{"compound": "Zr₇Te", "space_group": "Fm-3m", "system": "neutral H interstitial, 32 atoms per supercell", "method": "hybrid DFT (HSE06)", "density of states within about 0.4 eV of the Fermi level [states/eV per atom]": 0.910}